orthorhombic MnNiIrPt [Pmmm]
functional: HSE06
remark: doubtful
atomic volume: 14.0 Å3/atom

tetragonal TaPt [P4/mmm]
functional: EAM (force field)
remark: doubtful: it relaxed to a cell whose proportions differ from the given one's by over 8%
atomic volume: 16.6 Å3/atom